First-principles data

We ran HSE06+SOC on hole-type charge carriers in AgSnSeF [P4/nmm, #129] and found that its S at carrier concentration 1e+18 cm⁻³ and T = 300 K is 643 uV/K, its S at carrier concentration 1e+19 cm⁻³ and T = 300 K is 444 uV/K, its S at carrier concentration 1e+20 cm⁻³ and T = 300 K is 246 uV/K and its S at carrier concentration 1e+21 cm⁻³ and T = 300 K is 65 uV/K.
When electrons in ZrSnO4 [I41/a] is calculated with r2SCAN+SOC, the S at carrier concentration 1e+18 cm⁻³ and T = 300 K is -408 uV/K, the S at carrier concentration 1e+19 cm⁻³ and T = 300 K is -217 uV/K, the S at carrier concentration 1e+20 cm⁻³ and T = 300 K is -72 uV/K and the S at carrier concentration 1e+21 cm⁻³ and T = 300 K is -44 uV/K.
We ran r2SCAN+SOC on hole-type charge carriers in Ag<sub>4</sub>P<sub>2</sub>S<sub>7</sub> [C2/c, #15] and found that its S at carrier concentration 1e+18 cm⁻³ and T = 300 K is 609 uV/K, its S at carrier concentration 1e+19 cm⁻³ and T = 300 K is 411 uV/K, its S at carrier concentration 1e+20 cm⁻³ and T = 300 K is 218 uV/K and its S at carrier concentration 1e+21 cm⁻³ and T = 300 K is 54 uV/K.
When CB electrons in Ba<sub>3</sub>Se<sub>2</sub>S [P-3m1, #164] is calculated with HSE06+SOC, the S at carrier concentration 1e+18 cm⁻³ and T = 300 K is -496 uV/K, the S at carrier concentration 1e+19 cm⁻³ and T = 300 K is -300 uV/K, the S at carrier concentration 1e+20 cm⁻³ and T = 300 K is -125 uV/K and the S at carrier concentration 1e+21 cm⁻³ and T = 300 K is -33 uV/K.